1. non-crystalline Ga-Zn oxide of metal composition Ga:Zn = 2:1, Ga atom (bonded to 4 O; 2.40 Å from the defect) at an O vacancy holding one H (charge +1; as H on metal; the missing O was bonded to 2 Ga and 2 Zn; nearest metals Zn at 1.9 Å, Ga at 1.9 Å, Zn at 2.4 Å, Ga at 2.4 Å and Zn at 3.4 Å): HSE06 on r2SCAN geometries (remark: such values missed their lab check; a learned potential made the glass) quadrupole coupling C_Q of ⁷¹Ga 23.6 MHz